crystal, symmetry, system, method, result
Fe7Al8, P4/mmm, -, r²SCAN, average volume per atom 13.1 Å³ per atom
Sc5Si3, I4/mcm, -, r²SCAN, maximum local magnetic moment 0.13 μB; saturation magnetization 0.08 T; magnitude of the spin polarisation P at the Fermi energy 60 %; energy by which FM order is favored over the best competing order 6.4 meV per magnetic atom
LiHfPtAl, F-43m, (331) surface, r²SCAN, surface energy γ 1.34 J/m2
InSi3N5, P212121, -, r²SCAN, magnetization M 0.00 μB per atom
SrAuAs, P63/mmc, -, r2SCAN+rVV10, enthalpy of formation -1.05 eV/atom
AcMnN2, P1, -, r²SCAN, calculated minimum direct band gap 0.55 eV
Sr2MnO3, Pca21, -, HSE06, calculated minimum direct band gap 2.79 eV
CuGaSnGeAs4, I-4, -, HSE06 with spin-orbit coupling, offset of the lowest direct bandgap above the fundamental bandgap (HSE06 hybrid functional with spin–orbit interaction) 0.00 eV; E_g(HSE06) − E_g(HSE06+SOC) 0.10 eV
Hf2Nb2Mn6GaAl, P-3m1, -, r²SCAN, ρ_calc 8.67 g/cm^3; decomposition energy (negative if stable) 16 meV/atom; cohesive energy E_c 4.52 eV/atom; electronic DOS g(E_F) 0.72 per eV per atom
MnNb2N3, Pca21, -, r²SCAN, ρ_calc 7.08 g/cm^3; decomposition energy (negative if stable) 71 meV/atom; cohesive energy E_c 6.10 eV/atom; electronic DOS g(E_F) 0.33 per eV per atom
TeSeO4, Ima2, -, "diffusion Monte Carlo on cohesion (with LDA's fixed nodes, against r2SCAN)", diffusion Monte Carlo correction to the cohesive energy -0.15 eV/atom
CrTiN, P4/nmm, "double counting: following, bands: r2scan, kelvin: 600", r2SCAN+DMFT at 600 K, "DMFT magnetic-ion character of the band-edge states (lesser of the two edge values, 0 if there is no gap or a broad band defines it) 0.00 %"
Nb3InBi, I4mm, -, r2SCAN+rVV10, enthalpy of formation 0.10 eV/atom
CaNiH3, Pm-3m, -, r²SCAN, ρ_calc 3.94 g/cm^3; decomposition energy (negative if stable) -22 meV/atom; cohesive energy E_c 3.27 eV/atom; electronic DOS g(E_F) 0.16 per eV per atom
Sc2Pd3PtGa2, P3m1, -, r²SCAN, average volume per atom 17.0 Å³ per atom
LiB2C5N, Pnma, -, r²SCAN, magnetization M 0.00 μB per atom